{"compound": "rhombohedral Sb2TeSe2", "space_group": "R3m", "method": "r²SCAN with spin-orbit coupling", "band gap with spin-orbit coupling in r2SCAN [eV]": 0.07}
{"compound": "tetragonal cadmium beryllium telluride CdBe4Te5", "space_group": "I-4m2", "method": "r²SCAN with spin-orbit coupling", "band gap with spin-orbit coupling in r2SCAN [eV]": 1.90}
{"compound": "orthorhombic CdZn4Te4Se", "space_group": "Imm2", "method": "r²SCAN with spin-orbit coupling", "band gap with spin-orbit coupling in r2SCAN [eV]": 1.37}
{"compound": "tetragonal aluminum bismuth arsenide Al2BiAs", "space_group": "I-42d", "method": "r²SCAN with spin-orbit coupling", "band gap with spin-orbit coupling in r2SCAN [eV]": 0.93}
{"compound": "YBiSe3", "space_group": "R3m", "method": "r²SCAN with spin-orbit coupling", "band gap with spin-orbit coupling in r2SCAN [eV]": 0.44}